Simulation summary

With HSE, we obtain for the neutral Cs vacancy in CsCu<sub>4</sub>S<sub>3</sub> [P4/mmm] (relative to the pure elements, supercell of 32 atoms) (remark: doubtful: it includes the strain energy of another functional's geometry) an E<sub>form</sub> of 2.7 eV.
Calculations on the (100) surface of NbPt2Pd6 [C2/m] (11.1 Å film) with HSE (remark: doubtful: it includes the strain energy of another functional's geometry) yield a γ<sub>surf</sub> of 1.6 J/m^2.
Calculations on Mg<sub>3</sub>AgCu<sub>2</sub> [P4/mmm] with HISS yield an average DOS within approximately ±0.4 eV of the Fermi level of 0.248 states/eV per atom.
With optB88-vdW, we obtain for the (100) surface of Nb2IrSi2 [P4/mbm] (9.2 Å film) a vacuum work function of 4.5 eV.